Calculations on the AlAs(100)/GaAs(100) interface, coincidence cell 2 with r2SCAN+rVV10 yield a valence band offset (AlAs relative to GaAs) of -0.55 eV. Measurements on the interface of GaAs with AlAs find a valence band offset of 0.42 eV (GaAs's edge is the higher). With r2SCAN+rVV10 with dielectric-dependent hybrid r2SCAN band edges, we obtain for the CuBr(110)/AlGaAs2(112) [zincblende (110)] interface, coincidence cell 2 (remark: not checked against measurements) a valence band offset (CuBr relative to AlGaAs2) of -0.66 eV and a conduction band offset (CuBr relative to AlGaAs2) of 0.16 eV. With r2SCAN+rVV10 with dielectric-dependent hybrid r2SCAN band edges, we obtain for the BeTe(110)/InGaP2(100) [zincblende (110)] interface, coincidence cell 3 (remark: this method missed its lab check) a valence band offset (BeTe relative to InGaP2) of -0.08 eV and a conduction band offset (BeTe relative to InGaP2) of 0.74 eV. With r2SCAN+rVV10 with dielectric-dependent hybrid r2SCAN band edges, we obtain for the CuBr(100)/GaAs(100) interface, coincidence cell 2 (remark: not checked against measurements) a valence band offset (CuBr relative to GaAs) of -0.25 eV and a conduction band offset (CuBr relative to GaAs) of 1.07 eV. In experiments on the interface of GaAs with CuBr, the valence band offset is 0.85 eV (in size, photoemission) and the conduction band offset is 0.74 eV (in size, photoemission). Calculations on the BaSiF6(10-10)/RbHgF3(100) interface with r2SCAN+rVV10 with HSE06 band edges yield a valence band offset (BaSiF6 relative to RbHgF3) of -3.04 eV and a conduction band offset (BaSiF6 relative to RbHgF3) of 5.05 eV. Calculations on the CdZnTe2(001) [zincblende (100)]/InAs(100) interface, coincidence cell 3 with HSE06 (remark: not checked against measurements) yield a valence band offset (CdZnTe2 relative to InAs) of 0.14 eV and a conduction band offset (CdZnTe2 relative to InAs) of 1.39 eV. With r2SCAN+rVV10 with HSE06 band edges, we obtain for the Ag2SeO4(111)/RbHoS2(0001) interface (remark: 4f levels left out) a valence band offset (Ag2SeO4 relative to RbHoS2) of -0.83 eV and a conduction band offset (Ag2SeO4 relative to RbHoS2) of -1.95 eV. Calculations on the cubic CdSe(110)/Ga2AsP(112) [zincblende (110)] interface with r2SCAN+rVV10 with HSE06 band edges yield a valence band offset (CdSe relative to Ga2AsP) of -0.83 eV and a conduction band offset (CdSe relative to Ga2AsP) of -1.20 eV. With r2SCAN+rVV10 with HSE06 band edges, we obtain for the LaOF(100)/Sr3GeO(100) interface a valence band offset (LaOF relative to Sr3GeO) of -4.64 eV and a conduction band offset (LaOF relative to Sr3GeO) of 1.10 eV. With HSE06, we obtain for the InP(100)/ZnSnAs2(100) interface, coincidence cell 2 (remark: not checked against measurements) a valence band offset (InP relative to ZnSnAs2) of -0.55 eV and a conduction band offset (InP relative to ZnSnAs2) of 0.18 eV. Calculations on the La2SiO5(010)/WS2(0001) interface with r2SCAN+rVV10 with HSE06 band edges yield a valence band offset (La2SiO5 relative to WS2) of -1.57 eV and a conduction band offset (La2SiO5 relative to WS2) of 3.17 eV. With r2SCAN+rVV10 with HSE06 band edges, we obtain for the Ge(100)/NaInSe2(10-14) interface a valence band offset (Ge relative to NaInSe2) of 1.79 eV and a conduction band offset (Ge relative to NaInSe2) of 0.68 eV. With r2SCAN+rVV10 with HSE06 band edges, we obtain for the ScAlN2(010) [wurtzite (10-10)]/KLaO2(10-14) interface a valence band offset (ScAlN2 relative to KLaO2) of 1.79 eV and a conduction band offset (ScAlN2 relative to KLaO2) of 0.87 eV. Calculations on F-43m CdTe(110) on Fm-3m ZrO2(110) with r2SCAN+rVV10 with HSE06 band edges yield a valence band offset (CdTe relative to ZrO2) of 2.59 eV and a conduction band offset (CdTe relative to ZrO2) of -1.11 eV. With r2SCAN+rVV10 with HSE06 band edges, we obtain for the LiZnN(110)/ZnTe(110) interface a valence band offset (LiZnN relative to ZnTe) of -0.40 eV and a conduction band offset (LiZnN relative to ZnTe) of -0.53 eV. Calculations on the MgF2(100)/BaSi2O5(100) interface with r2SCAN+rVV10 with HSE06 band edges yield a valence band offset (MgF2 relative to BaSi2O5) of -4.42 eV and a conduction band offset (MgF2 relative to BaSi2O5) of -1.47 eV.